DFT results

Q: What does PBEsol ΔSCF on r2SCAN+rVV10 geometries give for an O atom (in O2S; bonded to S) of reacted SO2 (inserted into a surface Si-Si bond) on Si(100)-(2×1), with one H on each dimer atom (coverage 0.85 per nm²) (remark: its lab check passed, but had no case like this; other products may be lower)?
A: The O 1s XPS binding energy referred to the vacuum level of the surface before adsorption and calibrated to a single measured peak is 535.35 eV.

Task: estimate the LAK ΔSCF on r2SCAN geometries result for an O atom (bonded to 4 Hf at 2.13 to 2.37 Å; 2.0 Å from the defect's centre; 4.5 Å into the monoclinic HfO2(010) from the electrode's outer plane) at an O vacancy (4.4 Å into the monoclinic HfO2(010) from the electrode's outer plane) in a stack of TiN(001)/m-HfO<sub>2</sub>(010)/TiN(001) stack with 7.5 extra O atoms per nm² (remark: atoms' shifts narrowly missed their lab check; one small model of the interface; the oxide's binding energies are probably too high).
Answer: O 1s core-level binding energy referenced to E<sub>F</sub> and calibrated against one experimental peak 531.51 eV

Task: estimate the PBEsol ΔSCF on r2SCAN+rVV10 geometries result for an O atom (bonded to 3 Mo of the surface) of reacted N2O (split into N2 (on Mo) and O (on Mo)) on p(2×1)-O/Mo(110) (0.5 ML, threefold hollow) (coverage 0.89 per nm²) (remark: other products may be lower).
Answer: O 1s core-level binding energy relative to E<sub>F</sub> (calibrated against one experimental peak) 530.34 eV

Task: estimate the PBEsol ΔSCF on r2SCAN+rVV10 geometries result for a surface O atom (bonded to 3 In; level with the surface's top heavy atom; one of 3 alike) of In<sub>2</sub>O<sub>3</sub>(111) (bixbyite, clean surface).
Answer: O 1s core ionization energy (vacuum-level reference, calibrated using one measured peak) 534.39 eV and ΔE<sub>B</sub>(O 1s) relative to the substrate line -0.72 eV